Calculated properties

Compound; Case; Method; Remark; Result
Si (Fd-3m) with As on 0.463% of the Si sites (2.3×10²⁰ cm⁻³); periodic array of neutral dopants, at the undoped r2SCAN lattice, no spin-orbit coupling; TASK on r2SCAN geometries; not checked against measurements; "ratio of doped to pristine band group velocity at the Fermi level, with supercell folding corrected for 0.95; spectral weight of the unfolded band at the Fermi surface 95 %; relative As weight in the band's Fermi-surface states 2.7 %; projected weight of the undoped band on the atom to be replaced, at the Fermi surface 0.5 %"
SnO2 (P42/mnm) with H on 2.08% of the O sites (1.1×10²¹ cm⁻³); periodic array of neutral dopants, at the undoped r2SCAN lattice, no spin-orbit coupling; HSE06 on r2SCAN geometries; not checked against measurements; "ratio of doped to pristine band group velocity at the Fermi level, with supercell folding corrected for 0.76; spectral weight of the unfolded band at the Fermi surface 75 %; relative H weight in the band's Fermi-surface states 0.6 %; projected weight of the undoped band on the atom to be replaced, at the Fermi surface 0.9 %"
Si (Fd-3m) with Te on 1.85% of the Si sites (9.2×10²⁰ cm⁻³); periodic array of neutral dopants, at the undoped r2SCAN lattice, no spin-orbit coupling; HSE06 on r2SCAN geometries; not checked against measurements; "ratio of doped to pristine band group velocity at the Fermi level, with supercell folding corrected for 0.92; spectral weight of the unfolded band at the Fermi surface 74 %; relative Te weight in the band's Fermi-surface states 13 %; projected weight of the undoped band on the atom to be replaced, at the Fermi surface 1.9 %"
β-phase Ga2O3 (C2/m) at a doping level of 1.6×10²¹ cm⁻³ (S substituting for 2.78% of the O atoms); periodic array of neutral dopants, site beside 3 Ga (1 of them tetrahedral), at the undoped r2SCAN lattice, no spin-orbit coupling; LAK on r2SCAN geometries; not checked against measurements; "relative conduction band velocity at E_F assuming one electron per dopant (doped over undoped, with the dopant-array band-folding correction) 1; spectral weight of the unfolded conduction band at the level corresponding to one electron per dopant 96 %; S character of the conduction band at the Fermi level corresponding to one electron per dopant 1.6 %; replaced-atom character of the undoped conduction band at the energy corresponding to a filling of one electron per dopant 1.4 %"
rhombohedral InGaZnO4 (R3m) with Zr substituting for 11.1% of the In (1.4×10²¹ dopants per cm³); Ga/Zn layer-ordered crystal, periodic neutral dopants, pristine r2SCAN cell, no SOC; LAK on r2SCAN geometries; not checked against measurements; "ratio of doped to pristine band group velocity at the Fermi level, with supercell folding corrected for 0.97; spectral weight of the unfolded band at the Fermi surface 96 %; relative Zr weight in the band's Fermi-surface states 1.2 %; projected weight of the undoped band on the atom to be replaced, at the Fermi surface 2.9 %"
zinc-blende SiC (3C, F-43m) with 3.12% Sb substitution on the C sublattice (1.5×10²¹ dopants/cm³); periodic charge-neutral doping, pristine r2SCAN lattice constants, SOC not included; r²SCAN; not checked against measurements; "ratio of doped to pristine band group velocity at the Fermi level, with supercell folding corrected for 1.01; spectral weight of the unfolded band at the Fermi surface 77 %; relative Sb weight in the band's Fermi-surface states 5.7 %; projected weight of the undoped band on the atom to be replaced, at the Fermi surface 0.9 %"
F-43m GaAs with [Zn_Ga] = 1.4×10²¹ cm⁻³ (6.25% of Ga sites); periodic charge-neutral doping, pristine r2SCAN lattice constants, SOC not included; LAK on r2SCAN geometries; not checked against measurements; "ratio of doped to pristine band group velocity at the Fermi level, with supercell folding corrected for 0.99; spectral weight of the unfolded band at the Fermi surface 88 %; relative Zn weight in the band's Fermi-surface states 4.7 %; projected weight of the undoped band on the atom to be replaced, at the Fermi surface 1.8 %"
rhombohedral InGaZnO4 (R3m) with Ge substituting for 25% of the Zn (3.1×10²¹ dopants per cm³); Ga/Zn layer-ordered crystal, periodic neutral dopants, pristine r2SCAN cell, no SOC; TASK on r2SCAN geometries; not checked against measurements; "ratio of doped to pristine band group velocity at the Fermi level, with supercell folding corrected for 1.11; spectral weight of the unfolded band at the Fermi surface 74 %; relative Ge weight in the band's Fermi-surface states 10 %; projected weight of the undoped band on the atom to be replaced, at the Fermi surface 1.9 %"